compound & symmetry & system & method & margin from the conduction edge up to the lowest empty d level by G0W0 from HSE06 [eV] \\
\hline
K2NiF4-type Rb$_{2}$MnF$_{4}$ & - & start: HSE06 & spin-polarised G0W0 from HSE06 & 2.28 \\
Bi$_{2}$NiO$_{6}$ & P4$_{2}$/mnm, #136 & start: HSE06 & spin-polarised G0W0 from HSE06 & 4.81 \\